DFT results

PBEsol gives Ti/V(110), single adatom at a close-packed step a distance to the nearest V atom at the step's foot of 2.38 angstrom, a Bader charge at the step's foot of 0.40 e and a size of the Hirshfeld local spin moment at the step foot of 0.02 μB.